r2SCAN+rVV10 predicts that Fr2TlBr3 in C2/m, no. 12 has a mean Bader basin volume (Fr) of 45.3 Å³, a mean Bader basin volume (Tl) of 35.2 Å³ and a mean Bader basin volume (Br) of 45.2 Å³.
DFT-r2SCAN gives W2OsB2 in Pnnm, no. 58 a mean Bader charge (W) of 0.95 e, a mean Bader charge (Os) of -0.55 e and a mean Bader charge (B) of -0.67 e.